When interstitial Ir in β-Si3N4 (space group P63/m) (charge -2, spin 1/2, about C3h symmetry, nucleus: Si with 4 N at 1.73 to 1.75 Å, 3.09 Å from the atom with the most spin, mean of 6 alike) is calculated with r2SCAN on HSE06 geometries (remark: this charge is never the stable one), the N↑ − N↓ in the atom's Voronoi cell is 0.000 electrons.
We ran B3LYP-D4/C-PCM on the first intermediate in the aqueous oxidation of the Si-Si bond of Si(OH)3-SiH2OH (a cluster model of silicon) by H2O2 (3 further explicit waters, etchant at 1 mol/L, multistep oxidation; at this point: adduct) and found that its Si–Si_LG distance (LG: leaving group) is 2.374 angstrom.